Calculated properties

fluorinated wurtzite ZnO(10-10), with 11.9 F per nm², surface F atom (bonded to Hf of the adsorbate; level with the adsorbate-free surface's top heavy atom) beside reacted HfCl4 (split into Cl3Hf (on F, O and Zn) and Cl (on Zn)), coverage 0.75 per nm²
functional: r2SCAN ΔSCF on r2SCAN+rVV10 geometries
remark: its lab check passed, but had no case like this; the surface is metastable, as it has a lower form; other products may be lower
E_B(F 1s) (adsorbate-free surface E_vac = 0, calibrated to one experimental line): 691.66 eV

Li + Ba system (two neutral atoms in free space), most stable electronic state found within the spin-unrestricted approach
functional: scalar-relativistic MP2
remark: unlike r2SCAN's
net number of unpaired electrons at 0.1 Å: 5
net number of unpaired electrons at 0.4 Å: 1
net number of unpaired electrons at 2.4 Å: 1

In-Ga-Zn oxide (amorphous, 1:3:2 metal atomic ratio), O atom (bonded to 1 In, 1 Ga and 1 Zn; 2.38 Å from the defect) at an O vacancy holding one H (charge -1; as H on metal; the missing O was bonded to 1 In, 1 Ga and 2 Zn; nearest metals Zn at 1.4 Å, Ga at 1.6 Å, Zn at 2.3 Å, In at 2.4 Å and Ga at 3.4 Å)
functional: LAK on r2SCAN geometries
remark: such values missed their lab check; a learned potential made the glass; it may ionize in a larger cell; metals trap two of the electrons, and in HSE06 such forms are almost never as stable as charge +1
¹⁷O quadrupole coupling C_Q (eQV_zz/h): 5.33 MHz

Mo(110) at a terrace loading of 3.6 Cl/nm², etch step *MoOCl2 + *Cl → MoOCl3(g) (the Mo is an adatom, and takes Cl from the terrace), periodic surface cell, 1.12 nm² in area
functional: r2SCAN+rVV10
remark: not checked against measurements; a structure isn't fully relaxed; the open-shell product is less sure
energy to desorb the gaseous product from its lowest-energy adsorbed form found: 5.59 eV